DFT results

According to PBEsol ΔSCF on r2SCAN+rVV10 geometries, a surface W atom (bonded to 10 W, and to O of the adsorbate; level with the adsorbate-free surface's top heavy atom; one of 3 alike) beside intact adsorbed OH on uncovered (110) face of tungsten (coverage 0.88 × 10¹⁴ cm⁻²) (remark: its lab check passed, but had no case like this) has a BE(W 4f7/2) relative to the Fermi edge with single-line experimental calibration of 31.37 eV and a XPS chemical shift of W 4f7/2 from the substrate component of -0.02 eV.